DFT results

- gaseous BiHCl2: PBE0-D3(BJ) dipole moment 3.74 D, HOMO energy -8.14 eV, computed HOMO-LUMO gap 5.96 eV, zero-point energy 22.2 kJ/mol, standard entropy at 298 K 323 J/(mol K), harmonic wavenumber of the strongest infrared band 1810 cm-1
- low quartz (SiO$_2$), fluorine interstitial next to a hydrogen interstitial, in the q = 0 charge state: r²SCAN (remark: such values missed their lab check) initial-state O 1s binding-energy shift from the perfect crystal (one atom 1.3 Å from the defect's centre) -0.06 eV, initial-state O 1s binding-energy shift from the perfect crystal (one atom 1.7 Å from the defect's centre) -0.09 eV, initial-state O 1s binding-energy shift from the perfect crystal (one atom 1.8 Å from the defect's centre) 0.45 eV, initial-state O 1s binding-energy shift from the perfect crystal (one atom 1.9 Å from the defect's centre) -0.22 eV, initial-state O 1s binding-energy shift from the perfect crystal (one atom 3.3 Å from the defect's centre) -0.11 eV, initial-state O 1s binding-energy shift from the perfect crystal (one atom 3.4 Å from the defect's centre) 0.17 eV
- otherwise bromine-terminated Si(001) 2x1 surface, reaction SiH2Cl2(g) → SiHCl2* + H* (dissociative adsorption) at the two atoms of one dimer (bare Si and bare Si), slab model with a 2.36 nm² lateral cell: rev-vdW-DF2//r2SCAN+rVV10 (remark: r2SCAN+rVV10 missed its lab check on barriers) activation barrier (from the adsorbed state) 0.45 eV, transition-state energy (relative to the separated reactants) -0.19 eV, reverse barrier 1.80 eV, overall barrier (largest rise from any state to a later one) 0.45 eV
- O interstitial in low-density amorphous InGaZnO$_4$ (5.53 g/cm³), at a site where it rests at charge 0 as a peroxide ion, with O bonded to Zn at 2.06 Å, Ga at 2.23 Å, In at 2.43 Å, and O bonded to Zn at 2.03 Å, In at 2.19 Å, Fermi level at the conduction band minimum, against ½O2: HSE06 (remark: a learned potential made the glass; not checked against measurements, and a related check on crystals missed; a single hole may be bound too weakly; one site in one model) formation energy (charge -1) -0.04 eV